Simulation summary

[GGA-PBEsol] rhombohedral Mg2CdZnS4 (#160): Debye temperature from elastic constants = 292.8 K